Simulation summary

Task: estimate the r2SCAN+rVV10//rev-vdW-DF2 result for the reaction HCOOH* → HCO* + OH* on Ir(111) precovered with 1.9 (EtCp) per nm² (1.61 nm² cell) (remark: the same calculation in rev-vdW-DF2 missed its lab check on clean surfaces' barriers).
Answer: reaction barrier measured from the adsorbed reactant 0.11 eV and reverse activation energy relative to the separately adsorbed products 0.29 eV

Q: What does HSE06 on r2SCAN geometries give for a Zn atom (bonded to 3 O; to 4 O without the defect; 2.18 Å from the defect) at an O vacancy (charge 0; the missing O was bonded to 1 Ga and 3 Zn; nearest metals Zn at 1.5 Å, Ga at 1.7 Å, Zn at 2.2 Å, Zn at 2.2 Å and Zn at 3.3 Å) in amorphous Ga-Zn oxide (Ga:Zn = 1:2) (remark: such values missed their lab check; a learned potential made the glass)?
A: The zinc-67 quadrupolar coupling C_Q is 29.2 MHz.